crystal & theory & remark & result \\
\hline
surface reaction CF$_{2}$CO_ads → CF$_{2}$_ads + CO_ads over Ir(211) & r2SCAN+rVV10//rev-vdW-DF2 & the same calculation in rev-vdW-DF2 missed its lab check & barrier height from the adsorbed reactant to the transition state 0.35 eV; transition-state energy referenced to the vapour-phase reactant -3.65 eV \\
the reaction CCN* → CN* + C* on Al-terminated Al3Ti(110) & RPBE//rev-vdW-DF2 & a much lower path may exist & barrier height from the adsorbed reactant to the transition state 2.10 eV \\